Simulation summary

At the RPBE level, C GB diffusion, Σ5 (001) twist boundary in fcc Ir (remark: the same calculation in r2SCAN missed its lab check) shows an interstitial C migration energy along [310] of 1.12 eV and an interstitial C migration energy along [1̄30] of 1.12 eV.
At the DFT (PBEsol) level, the band of the wag of SH2 bonded to Zn (mixed with the rock of SH2 bonded to Zn; the lower in wavenumber of 2 such; one mode per cell) at the reacting site after the step S-H* + SiMe3(NMe2) → S-SiMe3* + HNMe2 on (110) face of zinc-blende ZnS covered with one H₂S per outermost zinc atom, with one in three molecules dissociated into SH and H (A_cell = 1.2 nm²) (remark: the product may have lower forms) shows a harmonic vibrational frequency of 535 1/cm.
According to HSE06-D3//r2SCAN+rVV10, SiH3(NMe2) adsorbed on bare anatase TiO2(001) (molecular adsorption, coverage 0.78 nm⁻²) (remark: not checked against measurements; the real surface's reconstruction is left out; the surface is metastable, as it has a lower form) has an adsorption energy (negative if bound) of -2.48 eV.
At the ωB97M-V/SMD//B3LYP-D4 level, the Si–N bond-breaking reaction between H₂F₃⁻ and a cluster mimicking silicon nitride (Si(NH₂)F₂-N(SiH₃)₂) under aqueous conditions (3 extra explicit H2O, [etchant] = 1 M, associative pathway) (remark: this method missed its lab check; ωB97M-V's Si-N barriers are far below those from measured etch rates) shows a gas-phase electronic contribution to the activation free energy at 25 °C of -58.2 kJ/mol, a ΔΔG‡_solv (continuum model, 25 °C) of 30.8 kJ/mol, a ΔZPE term of the free-energy barrier ΔG‡ at 25 °C of 5.0 kJ/mol, a thermal enthalpy component of the free energy barrier at 25 °C of -1.8 kJ/mol and a −TΔS contribution to ΔG‡ at 25 °C of 59.1 kJ/mol.
At the harmonic transition-state theory on optB88-vdW//rev-vdW-DF2 level, N₂O* → N₂* + O* on Mo(110) already carrying 8.9 × 10¹⁴ Cl adatoms/cm² (lateral cell area: 1.12 nm²) (remark: the same calculation in rev-vdW-DF2 missed its lab check on clean surfaces' barriers; the layer rearranges into a higher form than its reference, and a lower one may exist; an adsorbed state may be short-lived; the barrier may be far too high, as the path may not begin at the reactant's lowest pose) shows a 200 °C forward rate constant, log10(k/s⁻¹) of 8.6, a 300 °C forward rate constant, log10(k/s⁻¹) of 9.4 and a 400 °C forward rate constant, log10(k/s⁻¹) of 9.9.
At the r2SCAN meta-GGA level, P trapped at a vacancy of C in Ti2AlC [P63/mmc] (P next to 6 Ti) shows a P LVM energy (lowest of 3 modes, fixed host) of 49 meV, a second-lowest of the three local vibrational mode energies of P (host atoms fixed) of 60 meV and a vibrational quantum hν of P in a rigid host (stiffest of three modes) of 60 meV.
At the rev-vdW-DF2 level, the reaction CHCCHCC* → CHCC* + CHC* on Al/Ir-terminated IrAl(110) precovered with 15.6 Al per nm² (1.02 nm² cell) (remark: not checked against measurements; the surface itself rearranges; the products may have a lower form, or attract) shows a reaction energy for separately adsorbed reactants and products of 1.06 eV.
At the optB86b-vdW level, 1L-WSe₂ on polar 1L-CuBiP₂Se₆ (commensurate 2×2/1×1 heterobilayer, strain applied to the polar layer, whose dipole points at WSe₂ on its Cu side) (remark: not checked against measurements) shows a valence band maximum of WSe₂ relative to the vacuum level below the polar layer of -5.621 eV, a CBM of WSe₂ relative to the CBM of the polar layer of 0.576 eV and a conduction band minimum of WSe₂ relative to the vacuum level below the polar layer of -4.072 eV.